First-principles data

r²SCAN+rVV10 gives Ti(PO4)Cl (P4/nmm) a formation energy from the elements of -2.65 eV atom⁻¹.
r²SCAN+rVV10 predicts that UPd₂Ge₂ (#139) has a formation energy from the elements of -0.59 eV atom⁻¹.
r²SCAN+U predicts that FeMoO₅ (#2) has a formation energy from the elements of -1.52 eV atom⁻¹.
DFT (r2SCAN) predicts that NaTlSe2 (R-3m) has a formation energy from the elements of -0.66 eV atom⁻¹.